Calculations on the (001) facet of monoclinic yttrium orthoniobate (space group P2/c, monoclinic) (10.6 Å thick film) with DFT-PBE yield an E_vac − E_CBM of 3.7 eV.
Calculations on the (11-20) facet of wurtzite indium monoantimonide (space group P63mc, hexagonal) (4.7 Å thick film) with DFT (LDA) yield an E_vac − E_CBM of 3.8 eV. In experiments on InSb (F-43m), the electron affinity is 4.59 eV (300 K).